Computed values

α-quartz SiO2 [P3221], P on Si's site, charge +1, C2 symmetry by PBEsol at r2SCAN's lattice -> mean P–O distance (defect P to 4 O neighbours) 1.541 Å